DFT results

Task: estimate the HSE06@PBE result for disilicon dinitride oxide (#36) (+3% biaxial strain in the (001) plane, other dimensions held).
Answer: calculated energy band gap 6.00 eV